Calculated properties

Y2CS (space group R3m) by r2SCAN -> VB1–VB2 splitting 0.00 eV
Mg₂AlPaS₆ (space group R3, rhombohedral) by r2SCAN -> VB1–VB2 splitting 0.09 eV
Li2Pd3O4 (space group Immm) by r2SCAN -> VB1–VB2 splitting 0.73 eV
C₂₀H₃₆NiS₈ (space group P1̄, triclinic) by r2SCAN+rVV10 -> VB1–VB2 splitting 0.72 eV